First-principles data

When C on Si's site next to C on Si's site in α-quartz SiO2 [P3221] (charge +1, spin 1/2, about C1 symmetry, nucleus: Si with 4 O at 1.61 Å, 4.11 Å from the atom with the most spin) is calculated with hybrid DFT (HSE06), the net unpaired spin inside the atomic Voronoi polyhedron is 0.001 electrons and the p contribution to the site's PAW-sphere spin magnetisation is 0.001 electrons.
We ran DD-PBE0 on HSE06 geometries on interstitial Co in 4H-SiC [P63mc] (4H polytype, charge 0, spin 1/2, about Cs symmetry, nucleus: Si with 4 C at 1.87 to 1.99 Å and 1 Co at 2.22 Å, 2.22 Å from the atom with the most spin, mean of 2 alike) (remark: this charge is never the stable one) and found that its net unpaired spin inside the atomic Voronoi polyhedron is 0.010 electrons.
When a vacancy of Ge next to a vacancy of Si in zinc-blende SiGe [F-43m] (an ordered alloy, charge -3, spin 1/2, about C1 symmetry, nucleus: Si with 3 Ge at 2.48 to 2.60 Å and 1 Si at 2.80 Å, 4.29 Å from the atom with the most spin) is calculated with DD-PBE0 on HSE06 geometries (remark: sensitive to the k-mesh), the net unpaired spin inside the atomic Voronoi polyhedron is 0.000 electrons.
When the zinc–copper complex (Zn_Si–Cuᵢ) in Si (charge +1, spin 1, about C3v symmetry, nucleus: Cu with 1 Zn at 2.34 Å and 6 Si at 2.55 to 2.58 Å, part of the defect, 2.58 Å from the atom with the most spin) is calculated with r2SCAN on HSE06 geometries (remark: the ground state is unsure; probably depends on the cell's size), the net unpaired spin inside the atomic Voronoi polyhedron is 0.091 electrons.
When a vacancy of Sn next to interstitial H in rutile SnO2 [P42/mnm] (charge -2, spin 1/2, about C1 symmetry, nucleus: Sn with 6 O at 2.06 to 2.08 Å, 3.58 Å from the atom with the most spin) is calculated with PBEsol on HSE06 geometries, the net unpaired spin inside the atomic Voronoi polyhedron is -0.001 electrons.
We ran r2SCAN on HSE06 geometries on Ti on Hf's site next to a vacancy of O in monoclinic HfO2 [P21/c] (charge 0, spin 1, on the O site with 3 Hf at a mean 2.08 Å, about C1 symmetry, nucleus: Hf with 7 O at 2.06 to 2.26 Å, 3.33 Å from the atom with the most spin) and found that its net unpaired spin inside the atomic Voronoi polyhedron is 0.010 electrons.
When the fluorine–vacancy complex (FO–VSi) in Si₂N₂O [Cmc2₁] (charge -1, spin 1, about C1 symmetry, nucleus: Si with 1 O at 1.63 Å and 3 N at 1.69 to 1.74 Å, 1.69 Å from the atom with the most spin) is calculated with r2SCAN on HSE06 geometries, the net unpaired spin inside the atomic Voronoi polyhedron is 0.005 electrons.
When O on N's site next to a vacancy of Al in wurtzite AlN [P63mc] (charge +1, spin 3/2, about Cs symmetry, nucleus: Al with 4 N at 1.87 to 1.88 Å, 1.88 Å from the atom with the most spin, mean of 2 alike, the higher in isotropic coupling's size of 2 such) is calculated with hybrid DFT (HSE06) (remark: a state with opposed spins is lower; the ground state is unsure), the net unpaired spin inside the atomic Voronoi polyhedron is 0.001 electrons, the spin-up minus spin-down s occupation in the atom's PAW sphere is -0.003 electrons, the p contribution to the site's PAW-sphere spin magnetisation is -0.005 electrons and the Nd↑ − Nd↓ in the atom's PAW sphere is 0.005 electrons.
When substitutional aluminum (AlC) in C [Fd-3m] (charge +1, spin 1, about C3v symmetry, nucleus: C with 4 C at 1.50 to 1.56 Å, 1.5 Å from the atom with the most spin, mean of 6 alike) is calculated with r2SCAN on HSE06 geometries (remark: probably depends on the cell's size), the net unpaired spin inside the atomic Voronoi polyhedron is 0.020 electrons.
We ran hybrid DFT (HSE06) on a vacancy of Si next to interstitial O in β-Si3N4 [P63/m] (charge -3, spin 1/2, about Cs symmetry, nucleus: Si with 4 N at 1.73 to 1.75 Å, 2.86 Å from the atom with the most spin) and found that its net unpaired spin inside the atomic Voronoi polyhedron is 0.001 electrons.
When a vacancy of Ga in zinc-blende GaP [F-43m] (charge 0, spin 3/2, about Td symmetry, nucleus: Ga with 4 P at 2.36 to 2.37 Å, 5.98 Å from the atom with the most spin, mean of 12 alike) is calculated with PBEsol on HSE06 geometries, the net unpaired spin inside the atomic Voronoi polyhedron is 0.007 electrons.
We ran r2SCAN on HSE06 geometries on a fluorine substitutional on oxygen (FO) in rutile (TiO₂) (charge 0, spin 1/2, about Cs symmetry, nucleus: F with 3 Ti at 2.08 to 2.14 Å, part of the defect, 2.08 Å from the atom with the most spin) and found that its net unpaired spin inside the atomic Voronoi polyhedron is 0.013 electrons.